DFT results

compound	space group	system	functional	remark	formation energy [eV]
TiNi3Si4	Pmc21	neutral Si vacancy (site 4 of 4), 32-atom cell, from the pure elements	r²SCAN	-	1.65
titanium tantalum molybdenum sulfide Ti2TaMoS8	Imm2	neutral S vacancy (site 1 of 4), relative to the pure elements, supercell of 24 atoms	MACE-MPA-0 (machine-learned potential)	doubtful: it includes the strain energy of another functional's geometry	2.63